Computed values

Calculations on a neutral N atom interacting with a neutral Sc atom in vacuum (lowest electronic state found, relative to the separate atoms) with scalar-relativistic CCSD(T) (remark: not checked against measurements) yield a two-body interaction energy at 0.1 Å separation of 10776.5 eV, a two-body interaction energy at 0.125 Å separation of 7562.5 eV, a two-body interaction energy at 0.15 Å separation of 5572.8 eV, a two-body interaction energy at 0.2 Å separation of 3276.8 eV, a two-body interaction energy at 0.25 Å separation of 2054.0 eV and a two-body interaction energy at 0.3 Å separation of 1358.3 eV.

Calculations on a neutral Ga atom interacting with a neutral W atom in vacuum (lowest electronic state found, relative to the separate atoms) with scalar-relativistic r²SCAN (remark: not checked against measurements) yield a two-body interaction energy at 0.8 Å separation of 453.2 eV and a two-body interaction energy at 0.9 Å separation of 273.7 eV.

With scalar-relativistic LDA, we obtain for an isolated pair of neutral Ti and Re atoms (lowest electronic state found, relative to the separate atoms) (remark: not checked against measurements) a two-body interaction energy at 0.3 Å separation of 9228.4 eV, a two-body interaction energy at 0.35 Å separation of 6158.4 eV, a two-body interaction energy at 0.4 Å separation of 4204.6 eV, a two-body interaction energy at 0.45 Å separation of 2934.7 eV, a two-body interaction energy at 0.5 Å separation of 2101.2 eV and a two-body interaction energy at 0.6 Å separation of 1145.3 eV.

Calculations on a neutral C atom interacting with a neutral In atom in vacuum (lowest electronic state found, relative to the separate atoms) with scalar-relativistic PBE0 (remark: not checked against measurements) yield a two-body interaction energy at 0.45 Å separation of 843.6 eV, a two-body interaction energy at 0.5 Å separation of 630.6 eV, a two-body interaction energy at 0.6 Å separation of 354.5 eV, a two-body interaction energy at 0.7 Å separation of 204.0 eV, a two-body interaction energy at 0.8 Å separation of 122.2 eV and a two-body interaction energy at 0.9 Å separation of 75.79 eV.

Calculations on a neutral Zr atom interacting with a neutral Re atom in vacuum (lowest electronic state found, relative to the separate atoms) with scalar-relativistic PBE0 (remark: not checked against measurements; lacks spin-orbit coupling, which matters here) yield a two-body interaction energy at 1.8 Å separation of -1.300 eV and a two-body interaction energy at 2 Å separation of -3.327 eV.

With scalar-relativistic Hartree-Fock, we obtain for a neutral B atom interacting with a neutral Sb atom in vacuum (lowest electronic state found, relative to the separate atoms) (remark: not checked against measurements) a two-body interaction energy at 1.5 Å separation of 5.948 eV, a two-body interaction energy at 1.6 Å separation of 3.159 eV, a two-body interaction energy at 1.8 Å separation of 0.166 eV and a two-body interaction energy at 2 Å separation of -0.719 eV.

With scalar-relativistic Hartree-Fock, we obtain for a neutral Mg atom interacting with a neutral Y atom in vacuum (lowest electronic state found, relative to the separate atoms) (remark: not checked against measurements) a two-body interaction energy at 0.2 Å separation of 8871.2 eV, a two-body interaction energy at 0.25 Å separation of 5523.7 eV, a two-body interaction energy at 0.3 Å separation of 3601.9 eV, a two-body interaction energy at 0.35 Å separation of 2463.6 eV, a two-body interaction energy at 0.4 Å separation of 1761.4 eV and a two-body interaction energy at 0.45 Å separation of 1304.3 eV.

With scalar-relativistic MP2, we obtain for a neutral F atom interacting with a neutral Al atom in vacuum (lowest electronic state found, relative to the separate atoms) (remark: not checked against measurements) a two-body interaction energy at 0.8 Å separation of 76.05 eV, a two-body interaction energy at 0.9 Å separation of 41.07 eV, a two-body interaction energy at 1 Å separation of 19.87 eV, a two-body interaction energy at 1.1 Å separation of 7.458 eV, a two-body interaction energy at 1.2 Å separation of 0.327 eV and a two-body interaction energy at 1.3 Å separation of -3.668 eV.

With scalar-relativistic r²SCAN, we obtain for a neutral Ca atom interacting with a neutral Sr atom in vacuum (lowest electronic state found, relative to the separate atoms) (remark: not checked against measurements) a two-body interaction energy at 2 Å separation of 5.183 eV, a two-body interaction energy at 2.2 Å separation of 3.050 eV, a two-body interaction energy at 2.4 Å separation of 1.931 eV, a two-body interaction energy at 2.6 Å separation of 1.299 eV, a two-body interaction energy at 2.8 Å separation of 0.948 eV and a two-body interaction energy at 3 Å separation of 0.541 eV.

With scalar-relativistic r²SCAN, we obtain for a neutral F atom interacting with a neutral Re atom in vacuum (lowest electronic state found, relative to the separate atoms) (remark: not checked against measurements; lacks spin-orbit coupling, which matters here) a two-body interaction energy at 0.8 Å separation of 165.6 eV, a two-body interaction energy at 0.9 Å separation of 95.72 eV, a two-body interaction energy at 1 Å separation of 55.57 eV, a two-body interaction energy at 1.1 Å separation of 31.52 eV, a two-body interaction energy at 1.2 Å separation of 16.90 eV and a two-body interaction energy at 1.3 Å separation of 8.142 eV.

Calculations on a neutral Rh atom interacting with a neutral Sb atom in vacuum (lowest electronic state found, relative to the separate atoms) with scalar-relativistic CCSD(T) (remark: not checked against measurements) yield a two-body interaction energy at 1.6 Å separation of 15.45 eV, a two-body interaction energy at 1.8 Å separation of 3.675 eV, a two-body interaction energy at 2 Å separation of -0.878 eV and a two-body interaction energy at 2.2 Å separation of -2.267 eV.

With scalar-relativistic r²SCAN, we obtain for a neutral Zn atom interacting with a neutral Tl atom in vacuum (lowest electronic state found, relative to the separate atoms) (remark: not checked against measurements) a two-body interaction energy at 0.35 Å separation of 8464.4 eV, a two-body interaction energy at 0.4 Å separation of 5806.6 eV, a two-body interaction energy at 0.45 Å separation of 4108.5 eV, a two-body interaction energy at 0.5 Å separation of 2950.3 eV, a two-body interaction energy at 0.6 Å separation of 1553.9 eV and a two-body interaction energy at 0.7 Å separation of 869.8 eV.